First-principles data

Q: What does MACE-MPA-0 (machine-learned potential) give for cubic W₂CrFe in Fm3̄m (on the lattice of Ta2CrFe) (remark: without LO-TO splitting)?
A: The highest-frequency Γ mode without LO–TO splitting is 208 cm^-1.

Task: estimate the r2SCAN meta-GGA result for tetragonal Mg₂AgAlSe₄ in I4̄2m (+2.4% biaxial strain in the (001) plane).
Answer: a-axis length 6.139 Å, c 10.93 Å, mass density 4.027 g cm⁻³, ⟨d_NN⟩ 2.484 Å, shortest Al nearest-neighbour distance 2.400 Å and first-shell Al bond distance (max.) 2.400 Å